the B_Ge substitutional defect with 2 Ti, 2 Ge and 2 Si nearest neighbors at site 2 in plane 1 of Si₀.₅Ge₀.₅/a-Ti₀.₅₀(Si,Ge)0.50 interface sample 4 was studied in r2SCAN (VASP, relaxed), where its ΔE_seg (bulk reference) equals 0.02 eV, its n-SBH change equals 0.064 eV and its dopant-induced volume change equals -11.1 Å³.